pristine Ge(100) in the p(2×2) buckled-dimer reconstruction after an uptake of 9.4 F atoms nm⁻², recoil ejection of F from the surface, kick along the outward normal to the F atom, which has 1 F-Ge bond to the surface and is outermost, 1.28 nm² cell at 0 K by r²SCAN+rVV10 on r²SCAN geometries (remark: the same calculation in r2SCAN missed its lab check on differences between elements' cohesive energies) -> unrelaxed binding energy of F (cost of removal as a neutral atom, all atoms fixed) 5.00 eV
hydroxylated monoclinic HfO2(-111), with 2.3 terminal OH and 2.3 bridging OH per nm², then modified (OH replaced by F: 3.1 per nm²), recoil ejection of HfF2 from the surface, kick along the outward normal to the group HfF2 as a whole with ligands that it shared with its neighbours, which has 5 Hf-O and 1 F-Hf bonds to the surface and whose Hf lies 1.85 Å below the highest atom, 1.31 nm² cell at 0 K by HSE06 on r²SCAN geometries (remark: not checked against measurements) -> E_removal (neutral HfF2 to infinite separation, unrelaxed) 17.98 eV